Simulation summary

Formula, Symmetry, System, Theory, Remark, Result, measured
intermetallic NbRuRhAl, #99, -, PET-OMat-S (machine-learned potential), -, atomic volume 14.9 Å³ per atom, -
intermetallic IrCu3, #166, -, vdW-DF3-opt2, -, electronic density of states near the Fermi level (within about 0.2 eV) 0.580 states/eV per atom, -
Ta2RuNiSi2 (tantalum ruthenium nickel silicide), #160, "(11-20)-oriented surface, d_slab = 6.1 Å", r2SCAN+rVV10, -, calculated energy band gap 0.00 eV, -
intermetallic V8Mo3WNi4, #139, -, DFT-PBEsol, -, electronic density of states near the Fermi level (within about 0.4 eV) 1.201 states/eV per atom; frequency of the highest optical mode at Γ in the computed cell 329.9 cm^-1, -
Sr2CoTeO6, P21/c, "Mn substituting for Co, 1 in 4", r2SCAN+rVV10, -, total spin magnetic moment of the cell 14 μB; largest local spin magnetic moment μ_spin 4.261 μB, -
Ba2ZnBiSb (barium zinc bismuth antimonide), #36, -, DFT (r2SCAN), -, enthalpy of mixing ΔH_mix from the Cmc21 end members Ba2ZnBi2 and Ba2ZnSb2 -0.413 meV per atom, -
intermetallic TiTa2NbCo8, #25, "neutral cobalt monovacancy (site 3 of 4), cell size N_atoms = 24", DFT-PBEsol, -, electronic density of states near the Fermi level (within about 0.4 eV) 1.406 states/eV per atom; spin polarisation in the vicinity of the Fermi level -2.27 %; total spin magnetic moment of the cell 1.172 μB; largest local spin magnetic moment μ_spin 0.171 μB, -
Ag2CO3, #11, "arsenic replacing carbon, x_As = 16.7%", DFT (r2SCAN), -, cell length a 3.185 angstrom; unit-cell parameter b 9.930 angstrom; lattice constant c 4.924 angstrom; mean dopant-site bond length (CN = 3) 1.676 angstrom; lattice volume change on a per-atom basis 3.633 %, -
intermetallic TiPt2CuAl2(110), #10, d_slab = 11.3 Å, hybrid DFT (HSE06), -, electronic density of states near the Fermi level (within about 0.2 eV) 0.329 states/eV per atom, -
tetragonal TaAgO3(100), -, d_slab = 11.0 Å, mTASK, -, calculated energy band gap 3.59 eV, -
Ti4CuGaN2 (titanium copper gallium nitride), #187, "neutral native copper interstitial, cell size N_atoms = 32", WC, -, electronic density of states near the Fermi level (within about 0.4 eV) 0.578 states/eV per atom, -
Bi3SbSe2Te4, Pm, -, r2SCAN+D3(BJ), -, heat of formation -0.31 eV atom⁻¹, -
ZrPdSi (zirconium palladium silicide), #62, "nickel replacing silicon, 1/8 substitution", hybrid DFT (HSE06), -, calculated E_gap (HOMO-LUMO) 0.000 eV, -
Ga5N2Sb3, #8, -, AM05, -, electronic density of states near the Fermi level (within about 0.4 eV) 0.147 states/eV per atom, -
HfPdAgIn, F-43m, "(110) surface, 7.0 Å film", DFT (r2SCAN), -, mean nearest-neighbor separation 2.770 angstrom; film thickness t from the outermost nuclear positions 5.344 angstrom; smallest interatomic separation 2.677 angstrom, -
ZrS (zirconium sulfide), #129, "(100)-oriented surface, d_slab = 16.1 Å", PET-OMAD-S (machine-learned potential), -, γ_surf 1.36 J/m2, -
Ta2MoCrN4 (tantalum molybdenum chromium nitride), #187, "(11-20)-oriented surface, d_slab = 5.7 Å", HSE12s, doubtful: this k-mesh is coarse for a metal, workfunction 3.58 eV, -
Ni5SnSe2 (nickel tin selenide), #69, -, vdW-DF-cx, -, calculated energy band gap 0.00 eV, -
intermetallic Hf2VPt(110), #123, d_slab = 9.2 Å, optB86b-vdW, doubtful: it includes the strain energy of another functional's geometry, γ_surf 2.19 J/m2, -
HgZnS2 (mercury zinc sulfide), #33, "(010)-oriented surface, d_slab = 7.9 Å", hybrid DFT (HSE06), -, electron affinity 3.98 eV, -
cubic Cu3N, -, "chromium replacing copper, 1/24 substitution", PBE0, -, calculated largest spacing between adjacent energy levels near the Fermi level 1.161 eV; calculated E_gap (HOMO-LUMO) 1.161 eV; total spin magnetic moment of the cell 5 μB; largest local spin magnetic moment μ_spin 3.479 μB, "undoped Cu3N (anti-ReO3, Pm-3m): optical gap = 1.92 eV (UV-vis absorption)"
intermetallic MnFe9CoPt, #99, "aluminum replacing iron (site 2 of 6), 1/18 substitution", DFT-PBEsol, -, electronic density of states near the Fermi level (within about 0.4 eV) 1.051 states/eV per atom; spin polarisation in the vicinity of the Fermi level -5.25 %; largest local spin magnetic moment μ_spin 2.579 μB, -
MnPt2Se6 (manganese platinum selenide), #12, -, DFT (r2SCAN), -, total magnetic moment per atom 0.33 μB per atom, -
In8Cu2Li2AsP3S8, #6, -, DFT (r2SCAN), -, enthalpy of mixing ΔH_mix from the Pmn21 end members LiCuIn4As2S4 and LiCuIn4P2S4 1.108 meV per atom, -
KRhSe2 (potassium rhodium selenide), #160, "(11-20)-oriented surface, d_slab = 5.7 Å", mBEEF, doubtful: it includes the strain energy of another functional's geometry, γ_surf 0.65 J/m2, -
CsYSnCl6 (cesium yttrium tin chloride), #149, -, hybrid DFT (HSE06), -, calculated energy band gap 4.81 eV, -
Hf3Mn2Pd, P4/mmm, "(110) surface, 4.5 Å film", DFT (r2SCAN), -, total magnetic moment per atom 0.73 μB per atom, -
intermetallic TiAlCoCu2, #63, -, TM, -, electronic density of states near the Fermi level (within about 0.4 eV) 0.314 states/eV per atom; spin polarisation in the vicinity of the Fermi level 42.48 %; largest local spin magnetic moment μ_spin 0.988 μB, -
intermetallic La2Au(001), #62, d_slab = 9.4 Å, HSE03, -, electronic density of states near the Fermi level (within about 0.2 eV) 1.055 states/eV per atom, -
intermetallic W3Mo5, #25, "niobium replacing molybdenum (site 3 of 5), 1/20 substitution", SOGGA, -, electronic density of states near the Fermi level (within about 0.4 eV) 0.555 states/eV per atom, -
MgIn2Se4, Fd-3m, "neutral Mg interstitial, 28-atom cell", DFT (r2SCAN), -, largest host-atom relaxation distance 1.991 angstrom, -
LaAl2Si2 (lanthanum aluminum silicide), #164, "neutral native aluminum interstitial, vs. pure elements, 45 atoms/cell", DFT-PBEsol, -, formation energy 0.40 eV, -